Simulation summary

r2SCAN+rVV10 run on Q³ α-cristobalite SiO2(101) surface (4.9 SiOH nm⁻²), band of the C-C stretch of CH bonded to two C and Ru (the lower in wavenumber of 2 such; one mode per cell) at the reacting site before the step O-Ru(C5H5)(CO)2* + H2O → O-Ru(OH)(CO)2* + CpH (earlier: RuCpEt(CO)2 binds at O-H and loses Et as C2H6), cell area 1.6 nm² (remark: such values missed their lab check in r2SCAN+rVV10) finished: harmonic normal-mode frequency = 1130 cm⁻¹, ω_harm (D in place of H) = 1070 cm⁻¹
r2SCAN+rVV10 run on (2×1) Si(001) with H termination everywhere else, band of the antisymmetric Si-C stretch of C bonded to four Si (mixed with the rock of SiH3 bonded to C; the higher in wavenumber of 2 such; 2 modes per cell) at the reacting site after the step Si2H6(g) → SiH3* + SiH3* (at the two atoms of one dimer (bare Si and bare C)), cell area 2.4 nm² (remark: the product may have lower forms) finished: harmonic vibrational frequency (intensity-weighted average) = 717 cm⁻¹, ω_harm (D in place of H) = 655 cm⁻¹